First-principles data

WSb₂O₆ in No. 14 by r2SCAN meta-GGA -> r2SCAN-calculated ε_inf 5.41
Sc₂PbSe₄ in No. 62 by r2SCAN meta-GGA -> r2SCAN-calculated ε_inf 10.04
Zn₂CdMg₂S₅ in No. 119 by r2SCAN meta-GGA -> r2SCAN-calculated ε_inf 4.70
Zn₃HgTe₄ in No. 31 by r2SCAN meta-GGA -> r2SCAN-calculated ε_inf 8.55
CdMgAs₄ in No. 22 by r2SCAN meta-GGA -> r2SCAN-calculated ε_inf 10.36
caesium sodium bismuth chloride in No. 225 by r2SCAN meta-GGA -> r2SCAN-calculated ε_inf 2.97
InGeAsO6 in P42nm by r2SCAN meta-GGA -> r2SCAN-calculated ε_inf 4.31
RuHfTe in No. 216 by r2SCAN meta-GGA -> r2SCAN-calculated ε_inf 15.81
Rb2MgZnF6 in P4/mmm by r2SCAN meta-GGA -> r2SCAN-calculated ε_inf 2.26
Pb2CdS3 in P-3m1 by r2SCAN meta-GGA -> r2SCAN-calculated ε_inf 11.58
carbon dioxide-V by r2SCAN meta-GGA -> r2SCAN-calculated ε_inf 3.10
Rb₃BAs₂ in No. 71 by r2SCAN meta-GGA -> r2SCAN-calculated ε_inf 4.24
Ag₂CsI₃ in No. 4 by r2SCAN meta-GGA -> r2SCAN-calculated ε_inf 4.23
Sr₆Pb₁₂O₄H₄S₁₅Br₂ in No. 12 by r2SCAN meta-GGA -> r2SCAN-calculated ε_inf 7.56
Zn₃OF₄ in No. 63 by r2SCAN meta-GGA -> r2SCAN-calculated ε_inf 2.65
Rh₂Ga₂Cu₃LaO₁₂ in No. 201 by r2SCAN meta-GGA -> r2SCAN-calculated ε_inf 20.67